Q: What does PET-OMat-S (machine-learned potential) give for Pd3In2 (space group I4/mmm) (on the lattice of Pd3Al2) (remark: without LO-TO splitting)?
A: The highest-frequency Γ mode without LO–TO splitting is 228 cm-1.